First-principles data

hybrid DFT (HSE06) gives substitutional nitrogen (N_O) with additional hydrogen near the a-Al2O3/a-InGaZnO4 heterointerface (at a depth of 6.6 Å in amorphous InGaZnO4 from interface 2) (remark: one site in one model; a metastable level; the passivant doesn't stay bonded at the defect; includes a wider rearrangement of the stack; an unsure charge correction; this method missed its lab check) a +5/+4 trap level above the valence band edge of amorphous InGaZnO4 of 1.33 eV. HISS predicts that substitutional nitrogen (N_O) with additional hydrogen near the a-SiO2/a-InGaZnO4 heterointerface (at a depth of 1.3 Å in amorphous InGaZnO4 from interface 1) (remark: one site in one model; a metastable level in HSE06; the glass itself may hold the carrier; the passivant doesn't stay bonded at the defect; includes a wider rearrangement of the stack; an unsure charge correction; the same calculation in HSE06 missed its lab check) has a +6/+5 trap level above the valence band edge of amorphous InGaZnO4 of 2.88 eV and a +4/+3 trap level above the valence band edge of amorphous InGaZnO4 of 3.40 eV.